Calculated properties

C vacancy near the interface of SiO2 on 4H-SiC(11-20), 4H-SiC side of interface 2, depth 2.2 Å, site with 4 Si neighbors by HISS (remark: one site in one model; the defect moves or rebonds away from this site; the same calculation in HSE06 missed its lab check) → transition level above valence band of 4H-SiC (+2/+1) 0.26 eV, transition level above valence band of 4H-SiC (+1/0) 2.06 eV